At the r2SCAN+U+rVV10 level, orthorhombic NbNiF8 (space group Cmmm) shows a theoretical density of 4.29 g/cc and an E_hull (compound itself excluded from the hull) of 89 meV/atom.

At the r2SCAN level, cubic perovskite strontium metasilicate shows a rigidity modulus of 164 GPa and an E-modulus of 397 GPa.